Task: estimate the LAK with a full core hole on r2SCAN geometries result for the O atom (of those within 4 Å) whose 1s level changes most at an O vacancy (charge +2) in non-crystalline InGaZnO4 (remark: such values missed their lab check; a learned potential made the glass; some sites include a lasting rearrangement of the glass).
Answer: shift of the O K-edge absorption centroid relative to the same atom without the defect, mean over the 11 sites bonded to 1 In, 1 Ga and 2 Zn -0.15 eV

Task: estimate the LAK with a full core hole on r2SCAN geometries result for the O atom (of those within 4 Å) whose 1s level changes most at an O vacancy (charge +2) in a-In–Ga–Zn–O with cation ratio In:Ga:Zn = 3:1:2 (remark: such values missed their lab check; a learned potential made the glass; some sites aren't minima in HSE06; some sites include a lasting rearrangement of the glass).
Answer: centroid shift of the O K-edge X-ray absorption, same atom with versus without the defect, mean over 3 sites bonded to 3 In 0.03 eV and shift of the O K-edge absorption centroid relative to the same atom without the defect, mean over the 3 sites bonded to 1 In, 1 Ga and 1 Zn -0.35 eV